DFT results

crystal & case & functional & remark & core-level Sb 3d5/2 binding-energy shift (relative to Sb bonded to 3 I in gaseous SbI3) [eV] & final-state (screening) part of the Sb 3d5/2 shift (relative to Sb bonded to 3 I in gaseous SbI3) [eV] \\
\hline
SiO$_2$(101) (α-cristobalite, single SiOH: 4.9 nm⁻²) & Sb atom (in HIOSb; bonded to O and I, and to O of the surface) of the adsorbed product of the step O-SbI2* + H2O → O-SbI(OH)* + HI (earlier: SbI3 binds at O-H and loses I as HI), coverage 0.61 per nm² & r2SCAN ΔSCF on r2SCAN+rVV10 geometries & not checked against measurements; the product may have lower forms; less sure, as electrons probably drifted into a level that the hole pulls down & 0.23 & 0.04 \\